Calculated properties

substitutional O at the Ni site 1.6 Å below the Ni/Si-terminated NiSi(010) surface, oxygen atom shifts off its nominal site on relaxing, crystal axes b < a < c / rev-vdW-DF2 (remark: this method missed its lab check on pure metals) / E_f(O_Ni) referenced to H2O(g) − H2(g) and to FM bulk Ni 0.17 eV / segregation energy E_seg with respect to the same type of site at a depth of 5.0 Å (negative if this site is favoured) -2.00 eV
single phosphorus solute atom on a substitutional site 4.7 Å below the (111) surface of aluminum / RPBE on rescaled rev-vdW-DF2 geometries (remark: the same calculation in rev-vdW-DF2 missed its lab check on pure metals) / substitution energy E_sub with PH3 gas minus 3/2 H2 as the P reservoir and solid Al as the Al reservoir 0.63 eV
single oxygen solute atom on a substitutional site 3.7 Å below the (100) surface of rhodium, O shifts off the site during geometry optimization / RPBE on rescaled rev-vdW-DF2 geometries (remark: the same calculation in rev-vdW-DF2 missed its lab check on pure metals) / ΔE for host + H2O(g) → host with O replacing one Rh + H2(g) + Rh(s) 3.96 eV
single sulfur solute atom on a substitutional site 4.6 Å below the (110) surface of niobium / r²SCAN+rVV10 on rescaled rev-vdW-DF2 geometries (remark: the same calculation in rev-vdW-DF2 missed its lab check on pure metals) / ΔE for host + H2S(g) → host with S replacing one Nb + H2(g) + Nb(s) -0.63 eV
Ga in place of one Ir atom 0.7 Å below the stepped Ir(211) surface / RPBE on rescaled rev-vdW-DF2 geometries (remark: the same calculation in rev-vdW-DF2 missed its lab check on pure metals) / substitution energy E_sub with GaH3 gas minus 3/2 H2 as the Ga reservoir and solid Ir as the Ir reservoir -2.49 eV / segregation energy E_seg with respect to the same type of site at a depth of 4.6 Å (negative if this site is favoured) -1.16 eV
W in place of one Si atom 2.1 Å below the Ru/Si-terminated CsCl-type RuSi(110) surface / rev-vdW-DF2 (remark: this method missed its lab check on pure metals) / reaction energy ΔE for host + W(s) → W-substituted host + Si(s) 1.52 eV / segregation energy E_seg with respect to the same type of site at a depth of 4.2 Å (negative if this site is favoured) -0.55 eV
As in place of one Si atom 0.3 Å below the Si-terminated C49-TiSi2(021) surface, axes a < c < b / rev-vdW-DF2 (remark: this method missed its lab check on pure metals; the real surface would probably be partly covered by its own adatoms) / substitution energy E_sub with AsH3 gas minus 3/2 H2 as the As reservoir and solid Si as the Si reservoir -1.75 eV / segregation energy E_seg with respect to the same type of site at a depth of 5.1 Å (negative if this site is favoured) -1.21 eV
Sn substituting for one Mo atom 0.7 Å beneath the stepped Mo(321) surface / RPBE on rescaled rev-vdW-DF2 geometries (remark: the same calculation in rev-vdW-DF2 missed its lab check on pure metals; run without spin, though it may be magnetic) / substitutional energy of Sn at the Mo site (reference states: crystalline α-Sn and Mo) -1.31 eV / segregation energy E_seg with respect to the same type of site at a depth of 4.0 Å (negative if this site is favoured) -2.13 eV
P in place of one Al atom 1.1 Å below the Al-terminated Al3Ta(110) surface / r²SCAN+rVV10 on rescaled rev-vdW-DF2 geometries (remark: the same calculation in rev-vdW-DF2 missed its lab check on pure metals) / substitution energy E_sub with PH3 gas minus 3/2 H2 as the P reservoir and solid Al as the Al reservoir 0.29 eV / segregation energy E_seg with respect to the same type of site at a depth of 4.0 Å (negative if this site is favoured) -0.12 eV
substitutional P at the Al site 4.4 Å below the Al/Ir-terminated IrAl(110) surface / RPBE on rescaled rev-vdW-DF2 geometries (remark: the same calculation in rev-vdW-DF2 missed its lab check on pure metals) / substitution energy E_sub with PH3 gas minus 3/2 H2 as the P reservoir and solid Al as the Al reservoir 2.87 eV
single titanium solute atom on a substitutional site 2.1 Å below the (0001) surface of ruthenium / BEEF-vdW on rescaled rev-vdW-DF2 geometries (remark: the same calculation in rev-vdW-DF2 missed its lab check on pure metals) / reaction energy ΔE for host + Ti(s) → Ti-substituted host + Ru(s) -1.52 eV / segregation energy E_seg with respect to the same type of site at a depth of 4.2 Å (negative if this site is favoured) -0.54 eV
one tin atom incorporated in delta-phase Ni2Si at the nickel lattice site 0.7 Å below the (100) surface terminated by nickel, tin atom shifts off its nominal site on relaxing, crystal axes b < a < c / r²SCAN+rVV10 on rescaled rev-vdW-DF2 geometries (remark: the same calculation in rev-vdW-DF2 missed its lab check on pure metals; the clean slab may be magnetic) / substitution energy (Sn taken from solid α-Sn, Ni returned to ferromagnetic solid Ni) -0.06 eV
Si-terminated NiSi2(111) slab with Ge substituted at one Si site 3.0 Å below the surface / BEEF-vdW on rescaled rev-vdW-DF2 geometries (remark: the same calculation in rev-vdW-DF2 missed its lab check on pure metals) / reaction energy ΔE for host + Ge(s) → Ge-substituted host + Si(s) 0.47 eV / segregation energy E_seg with respect to the same type of site at a depth of 4.6 Å (negative if this site is favoured) 0.01 eV
single Ag_Si defect 4.4 Å beneath the Si-terminated t-WSi2(112) surface / rev-vdW-DF2 (remark: this method missed its lab check on pure metals) / reaction energy ΔE for host + Ag(s) → Ag-substituted host + Si(s) 2.86 eV
Al/Co-terminated (110) face of CoAl with one ruthenium atom substituted at a top-layer aluminum site / RPBE on rescaled rev-vdW-DF2 geometries (remark: the same calculation in rev-vdW-DF2 missed its lab check on pure metals; magnetic, but relaxed without spin) / reaction energy ΔE for host + Ru(s) → Ru-substituted host + Al(s) 1.97 eV
Al in place of one Cu atom 2.1 Å below the Cu(111) surface / rev-vdW-DF2 (remark: this method missed its lab check on pure metals) / reaction energy ΔE for host + Al(s) → Al-substituted host + Cu(s) -0.65 eV / segregation energy E_seg with respect to the same type of site at a depth of 4.1 Å (negative if this site is favoured) 0.05 eV